DFT results

At the r²SCAN level, P_S in ordered Cs₂S₀.₅Se₀.₅ [R3̄m, no. 166] (1 in 4) shows a cell parameter a of 5.918 Å, a c-axis lattice parameter of 28.70 Å, an average of the 8 shortest interatomic distances from the doping site of 3.648 Å and a relative change in volume per atom of 1.375 %.

At the r²SCAN level, IrAgCu₆ [P4/mmm, no. 123] shows a cell parameter a of 3.702 Å and a c-axis lattice parameter of 7.345 Å.

According to r²SCAN, Be substituting for Cu (4-fold site) in Cu4O3 [I41/amd] (6.25% Be) has a cell parameter a of 5.750 Å, a c-axis lattice parameter of 9.756 Å, an average of the 4 shortest interatomic distances from the doping site of 1.743 Å and a relative change in volume per atom of -2.721 %.

At the r2SCAN+rVV10 level, GeSb₄Se₄ [P3̄m1, no. 164] shows a cell parameter a of 4.080 Å and a c-axis lattice parameter of 16.92 Å.

According to GGA-PBEsol, Ta₂Co₃Al₃ [P4̄m2, no. 115] has a cell parameter a of 3.728 Å and a c-axis lattice parameter of 7.740 Å.

According to r²SCAN, HfZrAuAg [P4mm] has a cell parameter a of 3.485 Å, a c-axis lattice parameter of 6.459 Å, a ρ_calc of 12.16 g/cc, an avg. NN distance rNN of 2.887 Å and a shortest interatomic distance of 2.858 Å.

According to r²SCAN, Sr₃SbBr₃ [Pm3̄m, no. 221] has a cell parameter a of 6.435 Å.

According to r²SCAN, Li_Pb in alpha-PbO₂ [Pbcn, no. 60] (1 in 8) has a cell parameter a of 4.834 Å, a cell parameter along the b axis of 6.077 Å, a c-axis lattice parameter of 5.537 Å, an average of the 6 shortest interatomic distances from the doping site of 2.058 Å and a relative change in volume per atom of -1.092 %.

According to r²SCAN, Cd2Zn2SSe3 [P3m1] has a cell parameter a of 4.112 Å and a c-axis lattice parameter of 13.59 Å.

According to r²SCAN, La₂Pt₃AuSi₄ [P4̄m2, no. 115] has a cell parameter a of 4.327 Å and a c-axis lattice parameter of 9.927 Å.

According to HSE, W_Si in chalcopyrite MgSiP₂ [I4̄2d, no. 122] (1 in 10) has a cell parameter a of 5.698 Å, a c-axis lattice parameter of 10.32 Å, an average of the 4 shortest interatomic distances from the doping site of 2.308 Å and a relative change in volume per atom of 1.098 %.

At the r²SCAN level, N substituting for O in La2Cd2PSbO2 [P4mm] (1 in 8) shows a cell parameter a of 4.258 Å, a c-axis lattice parameter of 9.639 Å, an average of the 4 shortest interatomic distances from the doping site of 2.361 Å and a relative change in volume per atom of 1.526 %.

According to r²SCAN, C_N (site 1 of 2) in In₃BN₄ [P6₃mc, no. 186] (1 in 16) has a cell parameter a of 6.590 Å, a c-axis lattice parameter of 5.381 Å, a ⟨dNN⟩ at the dopant site of 1.684 Å and a relative change in volume per atom of 0.583 %.

At the HSE level, Zr_Sn in Sr₂SnO₄ [P4₂/ncm, no. 138] (1 in 4) shows a cell parameter a of 5.795 Å, a c-axis lattice parameter of 12.47 Å, an average of the 6 shortest interatomic distances from the doping site of 2.078 Å and a relative change in volume per atom of 0.826 %.

According to r²SCAN, K_Sr (7-fold site) in Sr₄HgPb₂ [R3̄m, no. 166] (1 in 16) has a cell parameter a of 5.726 Å, a c-axis lattice parameter of 28.04 Å, an average of the 7 shortest interatomic distances from the doping site of 3.578 Å and a relative change in volume per atom of 0.513 %.

According to r²SCAN, Ti₂MoCu [P4/mmm, no. 123] has a cell parameter a of 3.177 Å, a c-axis lattice parameter of 5.966 Å, a ρ_calc of 7.036 g/cc, an avg. NN distance rNN of 2.688 Å and a shortest interatomic distance of 2.680 Å.